Calculated properties

harmonic transition-state theory on RPBE//rev-vdW-DF2 gives HCHO* → HCO* + H* on Rh(111) already carrying 6.0 × 10¹⁴ Cl adatoms/cm² (1.01 nm² of surface per periodic cell) a base-10 logarithm of the forward reaction rate constant in s⁻¹ at 200 °C of 9.2, a base-10 logarithm of the forward reaction rate constant in s⁻¹ at 300 °C of 9.7, a base-10 logarithm of the forward reaction rate constant in s⁻¹ at 400 °C of 10.0 and a log10 of the backward rate constant in site⁻¹ s⁻¹ at 300 °C and unit coverages of 7.7.
harmonic transition-state theory on r²SCAN+rVV10//rev-vdW-DF2 predicts that the loss of one H atom from adsorbed Ir(CH2CHCH2)3 to the Ir(111) surface, leaving Ir(CH2CHCH2)2(CH2CHCH)* and H*, at a CH2CHCH2 precoverage of 1.9 per nm² (1.61 nm² of surface per periodic cell) (remark: the same calculation in rev-vdW-DF2 missed its lab check on clean surfaces' barriers; may be too fast, as any rise to the separated fragments isn't counted) has a base-10 logarithm of the forward reaction rate constant in s⁻¹ at 200 °C of 5.9, a base-10 logarithm of the forward reaction rate constant in s⁻¹ at 300 °C of 7.3 and a base-10 logarithm of the forward reaction rate constant in s⁻¹ at 400 °C of 8.3.
harmonic transition-state theory on rev-vdW-DF2 predicts that the reaction Ru(cymene)(tmm)* → Ru(cymene)* + tmm* on Ru(0001) precovered with 5.0 O per nm² (1.59 nm² cell, cymene: p-cymene, tmm: trimethylenemethane) (remark: this method missed its lab check on clean surfaces' barriers; the path may rise further; only an estimate, as no saddle converged; may be too fast, as any rise to the separated fragments isn't counted) has a base-10 logarithm of the forward reaction rate constant in s⁻¹ at 200 °C of 0.4, a base-10 logarithm of the forward reaction rate constant in s⁻¹ at 300 °C of 2.6 and a base-10 logarithm of the forward reaction rate constant in s⁻¹ at 400 °C of 4.2.